Simulation summary

1. W (110), bare, reaction AlMe2(OiPr) → AlC4H10O* + CH3* (AlMe2(OiPr) = isopropoxodimethylaluminium) at a full inhibitor layer of aniline (bound by aniline → C6H6N* + ½ H2; 2.7 per nm²), less one molecule per cell,, 1.48 nm² cell, gas at 10 Pa: transition-state theory on rev-vdW-DF2//r2SCAN+rVV10 (remark: not checked against measurements; with estimated vibrations) Arrhenius activation energy of the reaction from the adsorbed state (250 °C) 0.11 eV, log10 of the rate constant of the reaction from the adsorbed state in s⁻¹ (250 °C) 12.0, log10 of the reverse rate constant in s⁻¹ (250 °C) 9.4, log10 of the forward rate per site in s⁻¹, ignoring the reverse reaction (250 °C) 4.3
2. amorphous Si₃N₄ with 4.3×10¹⁴ cm⁻² NH₂ and 4.3×10¹⁴ cm⁻² NH, reaction [C8H18O3P]* + Mo(CO)6 → [C8H18O3P]Mo(CO)5* + CO at a full inhibitor layer of octylphosphonic acid (bound by OctPO3H2 + NH2* → PC8H18O3* + NH3; 4.3 per nm²), less one molecule per cell,, 1.16 nm² cell, gas at 10 Pa: transition-state theory on ωB97M-V//r2SCAN+rVV10 (remark: not checked against measurements; its edge-sharing tetrahedra may be unusually reactive; one patch of a glass that a learned potential made; the reference layer relaxed to a lower form; the slab has a lower form; with estimated vibrations) Arrhenius activation energy of the reaction from the adsorbed state (250 °C) 1.75 eV, log10 of the rate constant of the reaction from the adsorbed state in s⁻¹ (250 °C) -4.6, log10 of the reverse rate constant in s⁻¹ (250 °C) 4.9, log10 of the reaction probability per collision (250 °C) -16.9
3. a-HfO₂ slab with 6.7 surface OH per nm², reaction O-H* + Hf(NMe2)4 → O-Hf(NMe2)3* + HNMe2 (Hf(NMe2)4 = tetrakis(dimethylamido)hafnium) at a full inhibitor layer of FC6H4NH2 (bound by FC6H4NH2 + OH* → C6H5NF* + H2O; 3.3 per nm²), 1.19 nm² cell, gas at 10 Pa: transition-state theory on rev-vdW-DF2//r2SCAN+rVV10 (remark: not checked against measurements; a surface atom is drawn up, over an unknown barrier; from a constrained structure, not a true saddle; one patch of a glass that a learned potential made; the inhibitors move aside, over an unknown barrier; with estimated vibrations) Arrhenius activation energy of the reaction from the adsorbed state (250 °C) 1.32 eV, log10 of the rate constant of the reaction from the adsorbed state in s⁻¹ (250 °C) -2.8, log10 of the reverse rate constant in s⁻¹ (250 °C) 9.9, log10 of the reaction probability per collision (250 °C) -15.8
4. a-SiO₂ slab with 4.1 surface OH per nm², reaction O-H* + Cu(dmap)2 → O-Cu(dmap)* + Hdmap (Cu(dmap)2 = bis(1-dimethylamino-2-propoxo)copper) at a full inhibitor layer of (dimethylamino)trimethylsilane (bound by SiMe3(NMe2) + H* → SiC3H9* + C2H7N; 2.8 per nm²), 1.45 nm² cell, gas at 10 Pa: transition-state theory on r2SCAN+rVV10 (remark: not checked against measurements; crowded by its periodic images; one patch of a glass that a learned potential made; the slab has a lower form; with estimated vibrations) Arrhenius activation energy of the reaction from the adsorbed state (250 °C) 1.98 eV, log10 of the prefactor of the reaction from the adsorbed state in s⁻¹ (250 °C) 9.9, log10 of the rate constant of the reaction from the adsorbed state in s⁻¹ (250 °C) -9.2
5. bare TiN(100), reaction [CH3O3S]* + Ru(EtCp)2 → EtCp* + [CH3O3S]Ru(EtCp)* (Ru(EtCp)2 = bis(ethylcyclopentadienyl)ruthenium) at a full inhibitor layer of methanesulfonic acid (bound by MeSO3H → CH3SO3* + ½ H2; 5.6 per nm²), less one molecule per cell,, 1.78 nm² cell, gas at 10 Pa: transition-state theory on rev-vdW-DF2//r2SCAN+rVV10 (remark: not checked against measurements; a lower path may exist; from a constrained structure, not a true saddle; with estimated vibrations) Arrhenius activation energy of the reaction from the adsorbed state (250 °C) 7.31 eV, log10 of the rate constant of the reaction from the adsorbed state in s⁻¹ (250 °C) -57.0, log10 of the reaction probability per collision (250 °C) -69.3
6. Ru (0001), bare, reaction Ru(EtCp)2 → C14H17Ru* + H* (by C-H scission; Ru(EtCp)2 = bis(ethylcyclopentadienyl)ruthenium) at a full inhibitor layer of imidazole (bound by imidazole → C3H3N2* + ½ H2; 4.4 per nm²), 1.57 nm² cell, gas at 10 Pa: transition-state theory on r2SCAN+rVV10 (remark: not checked against measurements; the inhibitors move aside, over an unknown barrier; the top may be a constrained point on the way into the layer; with estimated vibrations) Arrhenius activation energy of the reaction from the adsorbed state (250 °C) 1.80 eV, log10 of the prefactor of the reaction from the adsorbed state in s⁻¹ (250 °C) 12.8, log10 of the rate constant of the reaction from the adsorbed state in s⁻¹ (250 °C) -4.5, log10 of the reverse rate constant in s⁻¹ (250 °C) 8.6, log10 of the reaction probability per collision (250 °C) -17.5
7. Si(100)-(2×1), with one H on each dimer atom, carrying the product of RuO4 → RuO3* + O* (with further changes of bonds, opening one of the surface's Si-Si bonds, with one of its O inserted into a bond of the surface), reaction RuO(μ-O)2* + H2 → RuH(OH)(μ-O)2*, 1.18 nm² cell, gas at 10 Pa: transition-state theory on optB88-vdW//r2SCAN+rVV10 (remark: not checked against measurements; its electronic state is in doubt; the precursor's own reaction is doubtful; the reference surface relaxed to a lower form; the surface rearranged as it relaxed) Arrhenius activation energy of the reaction from the adsorbed state (250 °C) 0.20 eV, log10 of the forward rate per site in s⁻¹, ignoring the reverse reaction (250 °C) 2.2
8. Cu (111), bare, reaction Ru(tmm)(CO)3 → Ru(tmm)(CO)2* + CO* (Ru(tmm)(CO)3 = tricarbonyl(trimethylenemethane)ruthenium) at a full inhibitor layer of 1-hexene (bound by BuCHCH2 → C6H11* + ½ H2; 2.7 per nm²), less one molecule per cell,, 1.48 nm² cell, gas at 10 Pa: transition-state theory on optB88-vdW//r2SCAN+rVV10 (remark: not checked against measurements; an unconfirmed saddle; the inhibitors move aside, over an unknown barrier; with estimated vibrations) Arrhenius activation energy of the reaction from the adsorbed state (250 °C) 0.47 eV, log10 of the rate constant of the reaction from the adsorbed state in s⁻¹ (250 °C) 8.6, log10 of the reverse rate constant in s⁻¹ (250 °C) 1.5, log10 of the forward rate per site in s⁻¹, ignoring the reverse reaction (250 °C) -0.1
9. a-Al₂O₃ with 7.2 F/nm², reaction F* + MoCl5 → Cl* + MoFCl4, 1.11 nm² cell, gas at 10 Pa: transition-state theory on optB88-vdW//r2SCAN+rVV10 (remark: r2SCAN+rVV10 missed its lab check on sticking probabilities; includes a rearrangement of the surface; one patch of a glass that a learned potential made; other bonds change too; the adsorbed molecule has a nearly broken bond; the slab has a lower form; with estimated vibrations) Arrhenius activation energy of the reaction from the adsorbed state (250 °C) 0.34 eV, log10 of the rate constant of the reaction from the adsorbed state in s⁻¹ (250 °C) 8.8, log10 of the forward rate per site in s⁻¹, ignoring the reverse reaction (250 °C) 4.1
10. Pt (111), bare, reaction [C4H7O]* + MoO2Cl2 → Cl* + [C4H7O]MoO2Cl* at a full inhibitor layer of butanal (bound by butanal → C4H7O* + ½ H2; 5.4 per nm²), less one molecule per cell,, 1.67 nm² cell, gas at 10 Pa: transition-state theory on rev-vdW-DF2//r2SCAN+rVV10 (remark: not checked against measurements; from a constrained structure, not a true saddle; the reference layer relaxed to a lower form; the top may be a constrained point on the way into the layer; with estimated vibrations) Arrhenius activation energy of the reaction from the adsorbed state (400 °C) 0.54 eV, log10 of the rate constant of the reaction from the adsorbed state in s⁻¹ (400 °C) 9.2, log10 of the forward rate per site in s⁻¹, ignoring the reverse reaction (400 °C) -2.7